Simulation summary

Crystal; System; Functional; Total intrinsic atomic orbital charge on the outer waters [e]
aqueous-phase [Zr(C4H4O4)(OH)2(H2O)2]; "octahedral, singlet, ligand bound by 2 carboxyl O; ligand, in any protonation state: succinate"; ωB97M-V/SMD//B3LYP-D4 with 12 explicit outer waters; 0.03
aqueous-phase [Ni(C3H4N2)3(H2O)3]2+; "octahedral, triplet, ligand bound by 3 ring N, protonated at ring N ×3; ligand, in any protonation state: imidazole"; ωB97M-V/SMD//B3LYP-D4 with 12 explicit outer waters; 0.35